{"compound": "Cd2Si3Se7S", "space_group": "Cm, no. 8", "method": "DFT-HSE06", "calculated direct band gap [eV]": 2.70}
{"compound": "MgTe9", "space_group": "C2, no. 5", "method": "DFT-HSE06", "calculated direct band gap [eV]": 1.25}
{"compound": "ZnTi2MoO8", "space_group": "P2/c, no. 13", "method": "r²SCANh", "calculated direct band gap [eV]": 3.64, "density ρ [g/cc]": 5.09}
{"compound": "wurtzite-stannite Cu2HgSiSe4", "method": "DFT-HSE06", "calculated direct band gap [eV]": 1.05, "calculated band gap with SOC [eV]": 0.99}
{"compound": "Ba2Al3BS8", "space_group": "Pm", "method": "DFT-HSE06", "calculated direct band gap [eV]": 4.50}
{"compound": "Si3C4", "space_group": "Pna21", "method": "DFT-HSE06", "calculated direct band gap [eV]": 1.66}
{"compound": "PbTi3O7", "space_group": "R-3m, no. 166", "method": "DFT-HSE06", "calculated direct band gap [eV]": 3.50, "calculated band gap with SOC [eV]": 3.21, "density ρ [g/cc]": 6.19, "decomposition energy (negative if stable) [meV atom⁻¹]": 90, "experimental value": "PbTi3O7 (monoclinic, P21/m): density = 5790 kg/m³"}
{"compound": "chalcopyrite silver indium telluride", "method": "DFT-HSE06", "calculated direct band gap [eV]": 0.99, "experimental value": "smallest direct gap = 1.12 eV (300 K, absorption)"}
{"compound": "Li2Ca3O4", "space_group": "R-3m, no. 166", "method": "DFT-HSE06", "calculated direct band gap [eV]": 6.17, "density ρ [g/cc]": 3.06, "decomposition energy (negative if stable) [meV atom⁻¹]": 16}
{"compound": "Ra3SnS", "space_group": "Pnma, no. 62", "method": "DFT-HSE06", "calculated direct band gap [eV]": 0.54}
{"compound": "MgHgS2", "space_group": "P-4m2, no. 115", "method": "DFT-HSE06", "calculated direct band gap [eV]": 2.09, "calculated band gap with SOC [eV]": 2.08, "density ρ [g/cc]": 4.95, "decomposition energy (negative if stable) [meV atom⁻¹]": 14}
{"compound": "RbCu2I3", "space_group": "Cmcm", "method": "DFT-HSE06", "calculated direct band gap [eV]": 3.60}
{"compound": "Cu3Pt2O5", "space_group": "P42/m, no. 84", "method": "r²SCAN+U", "calculated direct band gap [eV]": 1.27}
{"compound": "CsCuZnTiS4", "space_group": "P2, no. 3", "method": "HSEsol", "calculated direct band gap [eV]": 2.95, "calculated band gap with SOC [eV]": 2.94, "density ρ [g/cc]": 3.27, "decomposition energy (negative if stable) [meV atom⁻¹]": 40}
{"compound": "Mg2Cr3VO8", "space_group": "R-3m, no. 166", "method": "r²SCAN+U", "calculated direct band gap [eV]": 1.47}
{"compound": "AgCuHgZnBr6", "space_group": "C2, no. 5", "method": "r²SCAN+rVV10", "calculated direct band gap [eV]": 0.87}
{"compound": "P2O5 (phosphorus pentoxide)", "space_group": "C2/c, no. 15", "method": "DFT-r2SCAN", "calculated direct band gap [eV]": 5.55}
{"compound": "Cs8Hf5O2H2F30", "space_group": "P-1, no. 2", "method": "DFT-HSE06", "calculated direct band gap [eV]": 6.89}
{"compound": "Si2OS3", "space_group": "P-4n2, no. 118", "method": "DFT-HSE06", "calculated direct band gap [eV]": 3.91}
{"compound": "ZnMnS2", "space_group": "Pmc21", "method": "DFT-HSE06", "calculated direct band gap [eV]": 3.53, "density ρ [g/cc]": 3.63, "decomposition energy (negative if stable) [meV atom⁻¹]": 8}
{"compound": "LaO(O2)", "space_group": "Cmcm, no. 63", "method": "DFT-HSE06", "calculated direct band gap [eV]": 1.46}
{"compound": "Li2Ti3Fe2Co2Ge3", "space_group": "Imm2", "method": "DFT-HSE06", "calculated direct band gap [eV]": 1.47}
{"compound": "Pb2TiVO6", "space_group": "I4mm", "method": "DFT-HSE06", "calculated direct band gap [eV]": 3.34}
{"compound": "InSb2S4Cl", "space_group": "C2/m, no. 12", "method": "DFT-HSE06", "calculated direct band gap [eV]": 1.99, "calculated band gap with SOC [eV]": 1.96}